Simulation summary

| Crystal | Symmetry | System | Method | Result |
|---|---|---|---|---|
| LiCrSe2 | R-3m | (11-20) surface, 7.3 Å film | r2SCAN+rVV10 | ionization potential 4.99 eV |
| SrAl | #166 | (11-20) facet, 8.9 Å thick film | r2SCAN meta-GGA | work function 3.16 eV |